Simulation summary

Li₃AlGa₂O₆ in C2/m, no. 12 / DFT (r2SCAN) (remark: doubtful: it includes the strain energy of another functional's geometry) / energy of mixing from LiAlO2 and LiGaO2 in the R-3m structure 8.006 meV/atom